DFT results

compound & symmetry & case & functional & remark & substitution energy E_sub [eV] \\
\hline
cubic BaNbO₃ & - & W replacing Nb, on 1 of 7 sublattice sites & BEEF-vdW & doubtful: it includes the strain energy of another functional's geometry & 2.6 \\
ZnCN₂ & C2, #5 & Se replacing N, on 1 of 16 sublattice sites & r²SCAN+rVV10 & - & 2.6 \\
Ca₄Pd₂N & I4/mmm, #139 & P replacing N, on 1 of 5 sublattice sites & r²SCAN+rVV10 & - & 1.3 \\
Ir₄Zn₃Si & I4/mmm, #139 & Cu replacing Zn (14-fold site), on 1 of 12 sublattice sites & DFT (r2SCAN) & - & 1.0 \\
BaSr₂Sc₂O₆ & I4/mmm, #139 & Mg replacing Sr, on 1 of 6 sublattice sites & PET-OMat-S+D3(BJ) (machine-learned potential) & doubtful: the cell's symmetry or starting geometry may have kept it from a lower structure & 2.1 \\
Mg₂GeO₄ & Fd3̄m, #227 & Si replacing Ge, on 1 of 8 sublattice sites & PBEsol+D3(BJ) & - & -3.0 \\
D022 VPt₃ & - & Cr replacing vanadium, on 1 of 9 sublattice sites & PET-OMat-S (machine-learned potential) & - & 0.9 \\
Hf₆ZrCN₆ & Cm, #8 & S replacing N (site 2 of 6), on 1 of 18 sublattice sites & DFT (PBEsol) & - & 2.5 \\
ordered Mg₀.₇₅Cd₀.₂₅O & Cmmm, #65 & In replacing Cd, on 1 of 4 sublattice sites & r²SCAN+SOC & - & 1.1 \\
PtPd₃Al₃Ge & R3, #146 & Li replacing Pd, on 1 of 12 sublattice sites & DFT (r2SCAN) & - & 1.1 \\
MgO2 & Pa-3 & Ba substituting for Mg, 1 in 16 & r²SCAN+rVV10 & doubtful: it includes the strain energy of another functional's geometry & 1.9 \\
CaAl₂O₄ & P2₁/m, #11 & Zr replacing Al (site 2 of 2), on 1 of 8 sublattice sites & DFT (r2SCAN) & - & 3.2 \\
Zr2GaC & R3m & Ge substituting for Ga, 1 in 7 & BEEF-vdW & - & -0.4 \\
Ga₄BAs₅ & I4̄, #82 & Bi replacing As (next to 4 Ga), on 1 of 15 sublattice sites & AM05 & doubtful: it includes the strain energy of another functional's geometry & 1.4 \\
ordered In₀.₂₅Al₀.₇₅Te & P6₃mc, #186 & Bi replacing Te (site 1 of 4), on 1 of 24 sublattice sites & r²SCAN+D4 & doubtful: it includes the strain energy of another functional's geometry & 1.7 \\
Sc2Ir6B & Fm-3m & Ti substituting for Sc, 1 in 8 & DFT (r2SCAN) & - & 0.1 \\